DFT results

(201) Y<sub>5</sub>Au<sub>2</sub> surface [C2/c, No. 15] | DFT-r2SCAN | work function 3.22 eV